[harmonic transition-state theory on rev-vdW-DF2] splitting of Al(CH3)Br2* into AlBr2* and CH3* on the Al3Ti(110) surface with aluminum as the outermost layer (remark: this method missed its lab check on barriers): log10 kf(200 °C) in s⁻¹ = 8.7, log10 kf(300 °C) in s⁻¹ = 9.3, log10 kf(400 °C) in s⁻¹ = 9.7, log10 of the site-normalized backward rate constant in s⁻¹ at unit coverages, 300 °C = 11.4, common logarithm of the reaction probability per molecule striking the surface from the gas at 300 °C = 0.0
[r²SCAN] polar orthorhombic (Pca21) HfO2 with Gd on 12.5% of the cation sites and Ta on 12.5% of the cation sites, stress-free, one quasi-random Hf24Gd4Ta4O64 cell, single domain, axis 1 the long one and 3 along the polarization as counted from fluorite (remark: not checked against measurements): piezoelectric tensor component e33 = -1.63 C/m², piezoelectric tensor component e31 = -2.37 C/m², piezoelectric tensor component e32 = -1.67 C/m², piezoelectric tensor component e15 = -0.37 C/m², piezoelectric tensor component e24 = 0.71 C/m²
[transition-state theory on RPBE//r2SCAN+rVV10] clean Si(111)-2×2 with adatoms, reaction AsH3(g) → AsH2* + H* (dissociative adsorption; AsH2 goes to the Si adatom and H to the Si rest atom) at an adatom and the nearest rest atom (bare Si and bare Si), 1.54 nm² cell (remark: r2SCAN+rVV10 missed its lab check on barriers): log10 of the reaction rate per free site in s⁻¹ from the gas at 1 Torr and 400 °C = 0.5, log10 of the reaction rate per free site in s⁻¹ from the gas at 1 Torr and 600 °C = 0.9, log10 of the reaction rate per free site in s⁻¹ from the gas at 1 Torr and 800 °C = 1.2, log10 of the reaction rate per free site in s⁻¹ from the gas at 1 Torr and 1000 °C = 1.4
[r2SCAN+rVV10//rev-vdW-DF2] the reaction Al(CH3)3Br* → Al(CH3)3* + Br* on Al/Sc-terminated Al3Sc(111) (remark: the same calculation in rev-vdW-DF2 missed its lab check; an adsorbate has partly split): activation energy (Ea) relative to the adsorbed reactant state = 0.06 eV
[PBE0-D3(BJ)//ωB97X-D3(BJ)] electron-impact ion-pair formation from gas-phase As(NCO)3 yielding As(NCO)2⁺ and NCO⁻ (remark: not checked against measurements): 0 K thermochemical threshold energy = 7.94 eV
[HSE06 on r2SCAN geometries] amorphous InGaZnO4, O atom (bonded to 1 In, 1 Ga and 1 Zn; 3.12 Å from the defect) at an O vacancy (charge 0; the missing O was bonded to 1 In and 3 Zn; nearest metals In at 1.6 Å, Zn at 1.8 Å, Zn at 2.2 Å, Zn at 2.6 Å and In at 3.2 Å) (remark: such values missed their lab check; a learned potential made the glass): nuclear quadrupole coupling constant C_Q of ¹⁷O = 4.93 MHz
[harmonic transition-state theory on optB88-vdW//rev-vdW-DF2] the reaction Ir(acac)2* + O* → Ir(acac)* + CH3C(O)2CHC(CH3)O* on Ir(211), acac: acetylacetonate (remark: the same calculation in rev-vdW-DF2 missed its lab check on barriers; the barrier may be far too high, as the path may not begin at the reactant's lowest pose): log10 k_fwd (s⁻¹ per site, unit coverages) at 200 °C = -9.9, log10 k_fwd (s⁻¹ per site, unit coverages) at 300 °C = -6.0, log10 k_fwd (s⁻¹ per site, unit coverages) at 400 °C = -3.2, log10 of the site-normalized backward rate constant in s⁻¹ at unit coverages, 300 °C = 2.2
[RPBE ΔSCF on r2SCAN+rVV10 geometries] clean (001)-oriented C54 TiSi2 surface, surface Si atom (bonded to H, Si and 4 Ti; level with the adsorbate-free surface's top heavy atom) beside reacted H2S (split into SH (on Si and Ti) and H (on Si and Ti)), adsorbed at an areal density of 0.64/nm² (remark: its lab check passed, but had no case like this; the thin slab distorts; the surface is metastable, as it has a lower form; other products may be lower): Si 2p3/2 core-level binding energy relative to EF (calibrated against one experimental peak) = 99.57 eV, XPS chemical shift of Si 2p3/2 from the substrate component = 0.49 eV